Computed values

triclinic InAs3O6 [No. 2]
functional: HSE06
formation energy: -1.23 eV/atom

SnGe6 [R-3]
functional: r²SCAN+rVV10
formation energy: 0.03 eV/atom

orthorhombic GaAsSe [No. 55]
functional: r2SCAN
formation energy: -0.50 eV/atom

Cs4Mg3As2S2 [Cccm]
functional: HSE06+D3
formation energy: -0.97 eV/atom

SiAs2Te4 [P42/m]
functional: r²SCAN+rVV10
formation energy: -0.01 eV/atom

rhombohedral SnGeO3 [No. 148]
functional: r2SCAN
formation energy: -1.67 eV/atom

triclinic lanthanum bismuth tungsten oxide (LaBi15W8O48) [No. 1]
functional: r²SCAN+rVV10
formation energy: -1.99 eV/atom

rhombohedral calcium iron oxide (Ca4Fe14O25) [No. 155]
functional: r²SCAN+U
formation energy: -1.96 eV/atom

orthorhombic CuAl intermetallic [No. 51]
functional: r2SCAN
formation energy: -0.18 eV/atom
experiment: CuAl (η2, C2/m): formation enthalpy -39.9 kJ/mol, or -0.207 eV/atom

triclinic Na2Sr10Zn12O22(O2) [No. 1]
functional: r2SCAN
formation energy: -2.12 eV/atom

tetragonal barium silver selenide (BaAg2Se2) [No. 139]
functional: r²SCAN+rVV10
formation energy: -1.04 eV/atom

orthorhombic Rh3SbTe2 [No. 63]
functional: r²SCAN+rVV10
formation energy: -0.41 eV/atom